First-principles data

Nb2Cr4Si3C3 in C2/c, no. 15 was studied in DFT (r2SCAN), where its orbital-resolved DOS at EF for Nb 4d (eV⁻¹ per Nb atom) equals 0.72, its orbital-resolved DOS at EF for Cr 3d (eV⁻¹ per Cr atom) equals 1.04, its orbital-resolved DOS at EF for Si 3p (eV⁻¹ per Si atom) equals 0.10 and its orbital-resolved DOS at EF for C 2p (eV⁻¹ per C atom) equals 0.078.
LaRu2Ga5 in Immm, no. 71 was studied in DFT (r2SCAN), where its orbital-resolved DOS at EF for La 5d (eV⁻¹ per La atom) equals 0.39, its orbital-resolved DOS at EF for La 4f (eV⁻¹ per La atom) equals 0.11, its orbital-resolved DOS at EF for Ru 4d (eV⁻¹ per Ru atom) equals 0.77, its orbital-resolved DOS at EF for Ga 4s (eV⁻¹ per Ga atom) equals 0.030 and its orbital-resolved DOS at EF for Ga 4p (eV⁻¹ per Ga atom) equals 0.25.
Co2Ir in Pnma, no. 62 was studied in DFT (r2SCAN), where its orbital-resolved DOS at EF for Co 3d (eV⁻¹ per Co atom) equals 0.84 and its orbital-resolved DOS at EF for Ir 5d (eV⁻¹ per Ir atom) equals 0.74.
Sc5TiN6 in C2/m was studied in DFT (r2SCAN), where its orbital-resolved DOS at EF for Sc 3d (eV⁻¹ per Sc atom) equals 0.18, its orbital-resolved DOS at EF for Ti 3d (eV⁻¹ per Ti atom) equals 0.51 and its orbital-resolved DOS at EF for N 2p (eV⁻¹ per N atom) equals 0.045.
Within DFT (r2SCAN), YMg2Rh in Cmcm is found to have an orbital-resolved DOS at EF for Y 4d (eV⁻¹ per Y atom) of 0.96 and an orbital-resolved DOS at EF for Rh 4d (eV⁻¹ per Rh atom) of 0.42.
Zr2AsN in P6_3/mmc, no. 194 was studied in DFT (r2SCAN), where its orbital-resolved DOS at EF for Zr 4d (eV⁻¹ per Zr atom) equals 0.29, its orbital-resolved DOS at EF for As 4s (eV⁻¹ per As atom) equals 0.004, its orbital-resolved DOS at EF for As 4p (eV⁻¹ per As atom) equals 0.040 and its orbital-resolved DOS at EF for N 2p (eV⁻¹ per N atom) equals 0.028.
Au4Zn3In in Pmma was studied in DFT (r2SCAN), where its orbital-resolved DOS at EF for Au 5d (eV⁻¹ per Au atom) equals 0.055, its orbital-resolved DOS at EF for Zn 3d (eV⁻¹ per Zn atom) equals 0.005, its orbital-resolved DOS at EF for In 5s (eV⁻¹ per In atom) equals 0.093 and its orbital-resolved DOS at EF for In 5p (eV⁻¹ per In atom) equals 0.33.
Within r2SCAN+rVV10, Sn4As3 in R-3m, no. 166 is found to have an orbital-resolved DOS at EF for Sn 5s (eV⁻¹ per Sn atom) of 0.093, an orbital-resolved DOS at EF for Sn 5p (eV⁻¹ per Sn atom) of 0.15, an orbital-resolved DOS at EF for As 4s (eV⁻¹ per As atom) of 0.021 and an orbital-resolved DOS at EF for As 4p (eV⁻¹ per As atom) of 0.24.
BaPd3Ga in Cm was studied in DFT (r2SCAN), where its orbital-resolved DOS at EF for Ba 5d (eV⁻¹ per Ba atom) equals 0.33, its orbital-resolved DOS at EF for Pd 4d (eV⁻¹ per Pd atom) equals 0.18, its orbital-resolved DOS at EF for Ga 4s (eV⁻¹ per Ga atom) equals 0.048 and its orbital-resolved DOS at EF for Ga 4p (eV⁻¹ per Ga atom) equals 0.55.
Ti3TcZn2 in P4/mmm, no. 123 was studied in DFT (r2SCAN), where its orbital-resolved DOS at EF for Ti 3d (eV⁻¹ per Ti atom) equals 0.84, its orbital-resolved DOS at EF for Tc 4d (eV⁻¹ per Tc atom) equals 0.20 and its orbital-resolved DOS at EF for Zn 3d (eV⁻¹ per Zn atom) equals 0.014.
Within DFT (r2SCAN), BaAgAu4 in F-43m, no. 216 is found to have an orbital-resolved DOS at EF for Ba 5d (eV⁻¹ per Ba atom) of 0.92, an orbital-resolved DOS at EF for Ag 4d (eV⁻¹ per Ag atom) of 0.013 and an orbital-resolved DOS at EF for Au 5d (eV⁻¹ per Au atom) of 0.12.
BaEuAg2Se2F2 in P4mm, no. 99 was studied in DFT (r2SCAN), where its orbital-resolved DOS at EF for Ag 4d (eV⁻¹ per Ag atom) equals 0.001, its orbital-resolved DOS at EF for Ba 5d (eV⁻¹ per Ba atom) equals 0.001, its orbital-resolved DOS at EF for Eu 5d (eV⁻¹ per Eu atom) equals 0.005, its orbital-resolved DOS at EF for Eu 4f (eV⁻¹ per Eu atom) equals 1.15, its orbital-resolved DOS at EF for Se 4p (eV⁻¹ per Se atom) equals 0.004 and its orbital-resolved DOS at EF for F 2p (eV⁻¹ per F atom) equals 0.002.
Within DFT (r2SCAN), Ba2Pd4AgIn3 in P-4m2, no. 115 is found to have an orbital-resolved DOS at EF for Ba 5d (eV⁻¹ per Ba atom) of 0.51, an orbital-resolved DOS at EF for Pd 4d (eV⁻¹ per Pd atom) of 0.19, an orbital-resolved DOS at EF for Ag 4d (eV⁻¹ per Ag atom) of 0.041, an orbital-resolved DOS at EF for In 5s (eV⁻¹ per In atom) of 0.076 and an orbital-resolved DOS at EF for In 5p (eV⁻¹ per In atom) of 0.71.
ScHfIrPt in F-43m was studied in DFT (r2SCAN), where its orbital-resolved DOS at EF for Sc 3d (eV⁻¹ per Sc atom) equals 0.52, its orbital-resolved DOS at EF for Hf 5d (eV⁻¹ per Hf atom) equals 0.68, its orbital-resolved DOS at EF for Ir 5d (eV⁻¹ per Ir atom) equals 0.52 and its orbital-resolved DOS at EF for Pt 5d (eV⁻¹ per Pt atom) equals 0.36.
Within DFT (r2SCAN), V2Mn3Al3 in Immm, no. 71 is found to have an orbital-resolved DOS at EF for V 3d (eV⁻¹ per V atom) of 0.41, an orbital-resolved DOS at EF for Mn 3d (eV⁻¹ per Mn atom) of 0.52 and an orbital-resolved DOS at EF for Al 3p (eV⁻¹ per Al atom) of 0.21.
Li2La3Pb4 in C2/m was studied in DFT (r2SCAN), where its orbital-resolved DOS at EF for La 5d (eV⁻¹ per La atom) equals 0.77, its orbital-resolved DOS at EF for La 4f (eV⁻¹ per La atom) equals 0.060, its orbital-resolved DOS at EF for Pb 6s (eV⁻¹ per Pb atom) equals 0.016 and its orbital-resolved DOS at EF for Pb 6p (eV⁻¹ per Pb atom) equals 0.28.
Within DFT (r2SCAN), Pd5Ge in C2/m is found to have an orbital-resolved DOS at EF for Pd 4d (eV⁻¹ per Pd atom) of 0.49, an orbital-resolved DOS at EF for Ge 4s (eV⁻¹ per Ge atom) of 0.14 and an orbital-resolved DOS at EF for Ge 4p (eV⁻¹ per Ge atom) of 0.28.
La2Pt in Cmc21 was studied in DFT (r2SCAN), where its orbital-resolved DOS at EF for La 5d (eV⁻¹ per La atom) equals 1.19, its orbital-resolved DOS at EF for La 4f (eV⁻¹ per La atom) equals 0.13 and its orbital-resolved DOS at EF for Pt 5d (eV⁻¹ per Pt atom) equals 0.17.
SrGaSn3 in C2/m was studied in DFT (r2SCAN), where its orbital-resolved DOS at EF for Sr 4d (eV⁻¹ per Sr atom) equals 0.24, its orbital-resolved DOS at EF for Ga 4s (eV⁻¹ per Ga atom) equals 0.056, its orbital-resolved DOS at EF for Ga 4p (eV⁻¹ per Ga atom) equals 0.27, its orbital-resolved DOS at EF for Sn 5s (eV⁻¹ per Sn atom) equals 0.059 and its orbital-resolved DOS at EF for Sn 5p (eV⁻¹ per Sn atom) equals 0.37.
Sr2CaPd3As4 in P-4m2 was studied in DFT (r2SCAN), where its orbital-resolved DOS at EF for Sr 4d (eV⁻¹ per Sr atom) equals 0.17, its orbital-resolved DOS at EF for Ca 3d (eV⁻¹ per Ca atom) equals 0.26, its orbital-resolved DOS at EF for Pd 4d (eV⁻¹ per Pd atom) equals 0.38, its orbital-resolved DOS at EF for As 4s (eV⁻¹ per As atom) equals 0.024 and its orbital-resolved DOS at EF for As 4p (eV⁻¹ per As atom) equals 0.46.
Within DFT (r2SCAN), Pd8AgSb2 in Immm, no. 71 is found to have an orbital-resolved DOS at EF for Pd 4d (eV⁻¹ per Pd atom) of 0.23, an orbital-resolved DOS at EF for Ag 4d (eV⁻¹ per Ag atom) of 0.070, an orbital-resolved DOS at EF for Sb 5s (eV⁻¹ per Sb atom) of 0.073 and an orbital-resolved DOS at EF for Sb 5p (eV⁻¹ per Sb atom) of 0.36.
Ba6Zn2Al in Immm, no. 71 was studied in DFT (r2SCAN), where its orbital-resolved DOS at EF for Ba 5d (eV⁻¹ per Ba atom) equals 0.76, its orbital-resolved DOS at EF for Zn 3d (eV⁻¹ per Zn atom) equals 0.005 and its orbital-resolved DOS at EF for Al 3p (eV⁻¹ per Al atom) equals 1.15.
FeNi12Zn3 in P4/mmm, no. 123 was studied in DFT (r2SCAN), where its orbital-resolved DOS at EF for Fe 3d (eV⁻¹ per Fe atom) equals 0.38, its orbital-resolved DOS at EF for Ni 3d (eV⁻¹ per Ni atom) equals 0.64 and its orbital-resolved DOS at EF for Zn 3d (eV⁻¹ per Zn atom) equals 0.027.
SrIrPdSn2 in P4/nmm, no. 129 was studied in DFT (r2SCAN), where its orbital-resolved DOS at EF for Sr 4d (eV⁻¹ per Sr atom) equals 0.46, its orbital-resolved DOS at EF for Ir 5d (eV⁻¹ per Ir atom) equals 0.55, its orbital-resolved DOS at EF for Pd 4d (eV⁻¹ per Pd atom) equals 0.25, its orbital-resolved DOS at EF for Sn 5s (eV⁻¹ per Sn atom) equals 0.061 and its orbital-resolved DOS at EF for Sn 5p (eV⁻¹ per Sn atom) equals 0.48.